Calculated properties

DD-r²SCAN + one-dimensional multiphonon theory with HSE06 coupling gives the V_O–Ca_Ga pair in beta-Ga2O3 (O site with 3 Ga neighbours at a mean 1.91 Å and Ga site with 6 O neighbours at a mean 2.00 Å, magnetic moment 1 μ_B at q = 0 and 0 μ_B at q = -1, metastable configuration at q = -1) (remark: one charge is never the lowest (negative U); near or past the s-wave limit, so it only shows fast capture; such values missed their lab check badly, and real capture can be far faster) a σ_n (direct multiphonon, 300 K, q = 0) of 2.2e-13 cm².

HISS + one-dimensional multiphonon theory with HSE06 coupling predicts that Hf on Y's site in cubic Y2O3 (Ia-3) (on the Y site with 6 O neighbours at a mean 2.28 Å, net spin 1 μB at charge 0 and 0 μB at charge -1, in a metastable form at charge -1) (remark: a lower electronic state was found; such values missed their lab check badly, and real capture can be far faster) has a σ_n (direct multiphonon, 300 K, q = 0) of 9e-17 cm².